Calculated properties

| compound | system | method | remark | mean Born effective charge of O along a [e] | mean Born effective charge of O along b [e] | mean Born effective charge of O along c [e] |
|---|---|---|---|---|---|---|
| rutile TiO2/ZrO2 (101) superlattice | 2/2 cation-layer sequence, stress-free, sp. gr. P21/c, ideal rutile axis convention | PBEsol on r²SCAN+rVV10 geometries | not checked against measurements | -2.81 | -2.95 | -3.40 |